Calculated properties

With r2SCAN+U+rVV10, we obtain for Rb3W2Cl9(0001) surface in P63/mmc (top layer Rb, then 3 Cl, from the bulk band edges) an ionization energy of 5.8 eV.
With r2SCAN+rVV10, we obtain for V2O5(100) surface in Pnma (top layer O, then VO2, from the bulk band edges) an ionization energy of 8.9 eV.
Calculations on y-Y2Si2O7(12-1) surface (top layer 2 O, then 2 O and O, from the bulk band edges) with r2SCAN yield an ionization energy of 8.1 eV.
Calculations on NaHoGeO4(101) surface in Pnma (top layer half a layer of Na, then 3 O, from the bulk band edges) with HSE06 (remark: 4f levels left out) yield an ionization energy of 6.3 eV.
With r2SCAN+rVV10, we obtain for KAl2Br7(001) surface in P21/c (top layer Br (out of KBr3), then AlBr, Br, KBr2 (out of KBr3) and Br, from the bulk band edges) an ionization energy of 7.6 eV.
Calculations on the (11-20) surface of Cs2NaC6N9 in P63/m (ending in N over half a plane of C4N4, half a plane of C4N4, N and N, from the bulk band edges) with HSE06 yield an ionization energy of 7.3 eV.
Calculations on ordered Mg0.5Cd0.5S(100) surface in P-4m2 (top layer CdS, then MgS, from the bulk band edges) with r2SCAN yield an ionization energy of 6.7 eV.
With r2SCAN+rVV10, we obtain for C24H24Cl6Cu2N4O8(001) surface in P-1 (top layer half a layer of H, then H, C (out of CH), OH, C, CuO2H2 (out of CuO2H3) and O, from the bulk band edges) an ionization energy of 5.5 eV.
Calculations on GaSbS3(111) surface in Pnma (top layer S, then Sb, S and S, from the bulk band edges) with r2SCAN+rVV10 yield an ionization energy of 6.5 eV.
With HSE06, we obtain for Ag2MgGeTe4(110) surface in I-42m (top layer Te, then 2 Ag, from the bulk band edges) an ionization energy of 5.9 eV.
Calculations on ordered AgAlTe0.5Se1.5(20-1) surface in C2 (top layer Ag, then Se, from the bulk band edges) with r2SCAN+rVV10 yield an ionization energy of 5.7 eV.
With r2SCAN, we obtain for AgCuCdSiSe4(103) surface in I-4 (top layer Ag, then Se, from the bulk band edges) an ionization energy of 5.2 eV.
Calculations on the (021) surface of beta-Zn2V2O7 in C2/m (ending in O over O, from the bulk band edges) with HSE06 yield an ionization energy of 8.8 eV.
Calculations on a (110) slab of Y2VO4(PO4) in I-4m2 (top layer 2 O, then YV, from the bulk band edges) with r2SCAN yield an ionization energy of 8.1 eV.
With r2SCAN, we obtain for scheelite-type KTcO4(001) surface in I41/a (top layer 2 O, then KTc, from the bulk band edges) an ionization energy of 8.0 eV.
With HSE06, we obtain for NiCoCr4S8(100) surface in F-43m (top layer Cr2S4, then Co, Cr2S4 and Ni, from the bulk band edges) an ionization energy of 6.8 eV.